Calculated properties

- C12H17NO5S (P-1, #2): r2SCAN+rVV10 magnitude of e²qQ/h at the S site 2.57 MHz, highest ν_NQR(S) 1.29 MHz